Simulation summary

r²SCAN run on InGaZnO4 (amorphous, quench rate = 270 K/ps), O atom (bonded to 2 In and 2 Ga at 1.90 to 2.30 Å), defect-free quenched configuration #7 (remark: such values missed their lab check; a learned potential made the glass) finished: nuclear quadrupole coupling constant C_Q of ¹⁷O = 1.30 MHz, electric-field-gradient (EFG) asymmetry η = 0.31